cubic Rb2InCuCl6 (space group Fm-3m), -2.4% biaxial strain parallel to (001)
functional: r2SCAN
volume: 25.3 Å³ per atom

tetragonal YTaO4 (space group I4_1md)
functional: PBE
lowest optical phonon at the zone centre (negative if imaginary): 75.97 cm⁻¹